MgCd2ZnS4 (P-42m) by PBE0-1/3 → calculated band gap 4.10 eV
monoclinic CaGe2O5 by DD-RSH-CAM → calculated band gap 6.52 eV
SnHg3SeTe3 (R3m) by HSE06 → calculated band gap 0.00 eV
In2Ga3As2Sb3 (R3m), biaxially strained by -1% in the (10-10) plane by optB88-vdW → calculated band gap 0.00 eV